| Formula | Case | Method | Remark | Result |
|---|---|---|---|---|
| alpha-Al2O3 | complex formed by a fluorine atom occupying an oxygen lattice site and an yttrium atom occupying an aluminum lattice site, charge 0, spin 1/2, about C1 symmetry, nucleus: Al with 5 O at 1.78 to 2.11 Å, 2.73 Å from the atom with the most spin | r2SCAN on HSE06 geometries | this charge is never the stable one | quadrupole coupling constant C_Q(²⁷Al) -13.2 MHz; Voronoi atomic spin population ρ 0.300 electrons |
| 2H-AlN | titanium atom occupying an aluminum lattice site, charge 0, spin 1/2, about Cs symmetry, nucleus: Al with 4 N at 1.87 to 1.90 Å, 3.13 Å from the atom with the most spin, mean of 2 alike | r2SCAN on HSE06 geometries | the sign means little, as η is near 1 | quadrupole coupling constant C_Q(²⁷Al) -1.70 MHz |